DFT results

Within DD-PBE0 on HSE06 geometries, a hydrogen–oxygen defect pair (H_i–O_i) in m-ZrO2 (charge 0, spin 1/2, about C1 symmetry, nucleus: Zr with 7 O at 2.04 to 2.30 Å, 2.22 Å from the atom with the most spin) (remark: this charge is never the stable one) is found to have a quadrupole interaction constant eQV_zz/h for zirconium-91 of -35.0 MHz and an integrated spin magnetization in the atom's Voronoi volume of -0.011 electrons.